DFT results

[r²SCAN+rVV10] CaEr2Se4 (space group P2/m): formation energy from the elements = -2.2 eV atom⁻¹
[DFT (PBE)] BaSO4 (space group I4_1/amd, no. 141): formation energy from the elements = -2.2 eV atom⁻¹ [expt.: BaSO4 (Pnma): formation enthalpy -1465 kJ/mol (298.15 K)]
[DFT (PBE)] LaCdBiO (space group P4/nmm): net magnetization = 0.0 μ_B/atom
[r2SCAN meta-GGA] Ti3O5 (space group Cmcm): largest atomic magnetic moment = 0.52 Bohr magnetons, magnetisation μ0M = 0.25 T, magnitude of the spin polarisation P at the Fermi energy = 100 %, energy advantage of parallel spin alignment over the best alternative arrangement = 5 meV per magnetic atom